Simulation summary

MACE-MPA-0 (machine-learned potential) run on Zr2PdNi3In2 (space group #115) finished: ΔE_f = -0.47 eV/atom